First-principles data

At the HSE06 level, orthorhombic Ca$_2$SnO$_4$ (Pbam) shows a computed energy gap of 4.5 eV. In the lab, it shows a band gap of 5.05 eV.